## P42/nmc-phase Hf$_{0.5}$Zr$_{0.5}$O$_{2}$ whose cation sites are 12.5% Nd and whose O sites are 3.12% vacant, the vacancies compensating the dopant, stress-free, one quasi-random Hf14Zr14Nd4O62 cell
HSE06 on r2SCAN+rVV10 geometries results
remark: the same calculation in r2SCAN+rVV10 missed its lab check
relative energy (polar Pca2_1 phase = 0): -14.1 meV per formula unit

## amorphous InGaZnO4 with 6.9 OH per nm², reaction MoO2Cl2 → MoO2Cl* + Cl* at a full inhibitor layer of aniline (bound by aniline + OH* → C6H6N* + H2O; 4.3 per nm²), less one molecule per cell,, 1.16 nm² cell
r2SCAN+rVV10 results
remark: not checked against measurements; one patch of a glass that a learned potential made; the slab has a lower form
energy of the transition state with respect to the separated reactants: -0.12 eV
activation barrier relative to the adsorbed state: 0.99 eV
ΔE$_{r}$ for forming the adsorbed products from the non-interacting reactants: -0.85 eV

## clean (100) surface of TiN, bis(ethylbenzene)molybdenum adsorbed on a full inhibitor layer of ethanol (bound by EtOH → C2H5O* + ½ H2; 6.7 per nm²), 1.78 nm² cell, gas at 10 Pa
transition-state theory on r2SCAN+rVV10 results
remark: not checked against measurements; its electronic state is in doubt; with estimated vibrations
common logarithm of the fraction of sites occupied by the intact molecule at equilibrium at 250 °C, disregarding reactions: -9.0

## hafnon (HfSiO$_{4}$), silicon vacancy (V$_\text{Si}$), charge -2, spin 1, about C2 symmetry, nucleus: Si with 4 O at 1.62 to 1.63 Å, 3.73 Å from the atom with the most spin, mean of 2 alike
r2SCAN on HSE06 geometries results
remark: this charge is never the stable one; the isotropic part lacks core polarization
isotropic hyperfine constant a(²⁹Si): -13.6 MHz
b(²⁹Si) (A∥ = a + 2b): -1.48 MHz

## the gas-phase dissociative ionization e⁻ + La(SiH3)Cl2 → LaCl2⁺ + SiH3 + 2 e⁻
CCSD(T)//ωB97X-D3(BJ) results
remark: not checked against measurements
thermodynamic threshold energy at 0 K: 8.30 eV

## clean (111) surface of aluminum, Cl atom (in Cl2MoO; bonded to Mo, and to Al of the surface) of the adsorbed product of the step MoO2Cl2 → MoOCl2* + O*, coverage 0.91 per nm²
r2SCAN ΔSCF on r2SCAN+rVV10 geometries results
remark: its lab check passed, but had no case like this; the product may have lower forms
Cl 2p3/2 core-level binding energy relative to E$_{F}$ (calibrated against one experimental peak): 198.85 eV

## process C$_{2}$F$_{5}$(g) + e⁻ → C$_{2}$F$_{4}$(g) + F⁺(g) + 2e⁻, parent molecule: pentafluoroethyl radical
ωB97M-V//ωB97X-D3(BJ) results
remark: not checked against measurements
thermodynamic threshold energy at 0 K: 20.54 eV

## gas-phase dissociative electron attachment e⁻ + ZrCpH2 → ZrCpH⁻ + H
CCSD(T)//ωB97X-D3(BJ) results
remark: not checked against measurements; a ground state's spin is unsure
thermodynamic threshold energy at 0 K: 2.43 eV

## sixfold-coordinated site on the α-AlF$_{3}$ (01$\bar{1}$2) surface, ligand transfer F* + SiCl4 → Cl* + SiFCl3, which hands Cl to a top Al atom (originally bonded to 6 F), 1.92 nm² cell
rev-vdW-DF2//r2SCAN+rVV10 results
remark: not checked against measurements
ΔE$_{ads}$ before reaction (negative if bound): -0.52 eV
reaction energy from the separated reactants to the separated products: -0.13 eV
reaction energy with products still adsorbed, relative to the separated reactants: -0.99 eV
desorption energy of the product molecule: 0.85 eV

## Al$_{2}$O$_{3}$, O primary knock-on atom (PKA), corundum structure, bonded to 4 Al, 190-atom cell at 0 K, kicked along [1 -0.64 -0.36 -0.5], 54° from pointing at a bonded neighbour, on a line that passes 0.7 Å from the O atom 2.6 Å ahead, one trajectory after a recoil of 32.6 eV
r2SCAN meta-GGA results
remark: not checked against measurements
maximum potential energy along the trajectory relative to the perfect crystal: 25.91 eV

## NiCl$_{2}$(10$\bar{1}$4) facet, reaction Ni(DME)* + 2 Cl* → Ni vacancy + NiCl2(DME)(g) (DME = 1,2-dimethoxyethane) at a top Ni atom (originally bonded to 5 Cl), 1.44 nm² cell
RPBE//r2SCAN+rVV10 results
remark: not checked against measurements
E$_{des}$(etch product): 0.72 eV

## an antiparallel bilayer of MoSe2 in AbA CbC stacking, sites lettered from the bottom, anions in capitals
DFT-LDA results
remark: not checked against measurements
energy measured from that of the AbA BaB registry: 34.48 meV per unit cell
d$_{int}$ (distance between the layers' facing atomic planes): 3.178 Å
rigid-layer shear mode frequency: 12.3 1/cm
wavenumber of the rigid-layer breathing mode: 25.2 1/cm

## SiO$_{2}$(101) surface (α-cristobalite) bearing 4.9 OH/nm² as single silanols, reaction O-Mo(NtBu)2(NMe2)* + H2S → O-Mo(NtBu)2(SH)* + HNMe2 (co-reactant's ligand exchange; following O-H* + Mo(NtBu)2(NMe2)2 → O-Mo(NtBu)2(NMe2)* + HNMe2; the grafted Mo is bonded to one O of the surface), 1.63 nm² cell
transition-state theory on rev-vdW-DF2//r2SCAN+rVV10 results
remark: r2SCAN+rVV10 missed its lab check on barriers; the products lie above the transition state
log10 of the reaction rate per free site in s⁻¹ from the gas at 1 Torr and 100 °C: 3.8
log10 of the reaction rate per free site in s⁻¹ from the gas at 1 Torr and 200 °C: 3.4
log10 of the reaction rate per free site in s⁻¹ from the gas at 1 Torr and 300 °C: 3.1
log10 of the reaction rate per free site in s⁻¹ from the gas at 1 Torr and 400 °C: 3.0
decadic logarithm of the kinetic constant in 1/s for an intermediate crossing the barrier at 100 °C: 4.8
decadic logarithm of the kinetic constant in 1/s for an intermediate crossing the barrier at 200 °C: 6.3

## CoSi$_{2}$ (Fm$\bar{3}$m, cubic), isolated 1.12 nm thick (111) slab, 11 atomic layers, both faces Si-terminated and cut 1.53 Å above the next Si layer
r2SCAN meta-GGA results
remark: this method missed its lab check on elements' work functions
electron work function: 5.73 eV

## gaseous 1,3-diisopropyltriazene (Htriaz), C atom (bonded to H, N and 2 C; C-N 1.47 Å, C-C 1.52 Å), isolated molecule
r2SCAN on r2SCAN+rVV10 geometries results
Bader charge on C in the ground state: 0.35 e
C Bader charge (core-hole state, incl. hole charge): -0.76 e

## pristine monoclinic HfO$_{2}$($\bar{1}$11), surface Hf atom (bonded to 6 O, and to N of the adsorbate; 1.3 Å below the adsorbate-free surface's top heavy atom) beside intact adsorbed pyridine, coverage 0.76 per nm²
PBEsol ΔSCF on r2SCAN+rVV10 geometries results
remark: its lab check passed, but had no case like this; less sure for a transition metal in a compound
ΔBE(Hf 4f7/2) vs. the substrate peak: 0.02 eV